{"compound": "Gd3Ga5O12", "space_group": "Ia-3d", "system": "interstitial Mg", "method": "DFT-r2SCAN", "single-Mg insertion potential [V]": -1.13, "volume occupied by a single inserted Mg atom [Å^3]": 15.2, "M_tot(host cell + one Mg atom) − M_tot(host cell) [μ_B]": 0.00}
{"compound": "Nb2Mo2AlC3 (niobium molybdenum aluminum carbide)", "space_group": "P6_3/mmc", "system": "Mg interstitial", "method": "DFT-r2SCAN", "single-Mg insertion potential [V]": -0.47, "volume occupied by a single inserted Mg atom [Å^3]": 16.3, "M_tot(host cell + one Mg atom) − M_tot(host cell) [μ_B]": 0.00}
{"compound": "ordered Mg0.5Cd0.5O", "space_group": "R-3m", "system": "Mg self-interstitial", "method": "DFT-r2SCAN", "single-Mg insertion potential [V]": -1.55, "volume occupied by a single inserted Mg atom [Å^3]": 24.3, "M_tot(host cell + one Mg atom) − M_tot(host cell) [μ_B]": 0.00}
{"compound": "LaIrO3 (lanthanum iridium oxide)", "space_group": "Pnma", "system": "Mg interstitial", "method": "DFT-r2SCAN", "single-Mg insertion potential [V]": -0.38, "volume occupied by a single inserted Mg atom [Å^3]": 17.3, "M_tot(host cell + one Mg atom) − M_tot(host cell) [μ_B]": 0.00}